DFT results

1. VNb₂O₆ (P2₁/c, No. 14): r²SCAN+U volume 11.6 Å³ per atom
2. Tl2Hf3Se4Br6 (P-3): r²SCAN+rVV10 volume 29.2 Å³ per atom
3. BiBa₂FrAt₂ (P3̄m1, No. 164): r²SCAN+rVV10 theoretical least direct gap 1.01 eV
4. BeOsB₃ (R3m, No. 160): GGA-PBE magnetic moment 0.00 μB per atom
5. U₅Ce₂O₁₃ (P1, No. 1): r²SCAN+U magnetic moment 0.60 μB per atom
6. IrNiSr₂O₆ (P2₁/c, No. 14): GGA-PBE formation energy -1.64 eV per atom
7. K₅Rb₃O₄ (Cm, No. 8): r²SCAN volume 23.1 Å³ per atom
8. BiInSe3 (Pnma): r²SCAN+rVV10 volume 27.4 Å³ per atom
9. AlZnNi₄Mn₂ (P4/mmm, No. 123): r²SCAN volume 11.9 Å³ per atom
10. CaMgAg2 (Fm-3m): GGA-PBE theoretical band gap 0.00 eV
11. U9C3P2S4 (P31m): r²SCAN (remark: the magnetic order is undecided) largest atomic moment 2.09 μB, magnetisation 0.23 T, size of the spin polarisation at Fermi level 10 %, lead of parallel spins over the best other order -17 meV per magnetic atom
12. MoFeMg₂O₆ (R3, No. 146): r²SCAN+U density 4.62 g/cm³, energy above competing phases 88 meV/atom
13. Mg₆PbO₈ (Cmmm, No. 65): HSE theoretical least direct gap 3.55 eV
14. Al₂FeI₈ (C2/m, No. 12): PBEsol+DMFT at 600 K, paramagnetic largest instantaneous local moment along one axis by DMFT 3.90 μB, paramagnet's largest lasting local moment along one axis by DMFT 3.9 μB, gap of the paramagnet by DMFT 2.0 eV
15. CdMgSe₂ (Pna2₁, No. 33): r²SCAN magnetic moment 0.00 μB per atom
16. MoZnHgO₄ (F4̄3m, No. 216): HSE theoretical band gap 4.23 eV
17. FeSbS₃ (Pm, No. 6): r²SCAN+rVV10 formation energy -0.29 eV per atom
18. rock-salt PbSe (Fm-3m): HSE06 with spin-orbit coupling excess of the least direct gap over the band gap by HSE06 with spin-orbit coupling 0.00 eV, narrowing of HSE06's band gap by spin-orbit coupling 0.57 eV
19. MnBiO₃ (Pnma, No. 62): r²SCAN+U density 8.56 g/cm³, energy above competing phases 32 meV/atom; vs experiment: MnBiO3 (perovskite): density = 8.43 g/cm³ (from unit-cell volume)
20. V₃LiO₄ (P1̄, No. 2): r²SCAN volume 9.2 Å³ per atom
21. Be₂SrTeO₆ (R3̄, No. 148): r²SCAN magnetic moment 0.00 μB per atom
22. PtCaSiH (P4/nmm, No. 129): r²SCAN magnetic moment 0.00 μB per atom
23. angelellite (Fe₄O₁₁As₂): r²SCAN theoretical least direct gap 1.66 eV
24. BiMg₂Na₂Sb (P4mm, No. 99): rev-vdW-DF2 volume 28.1 Å³ per atom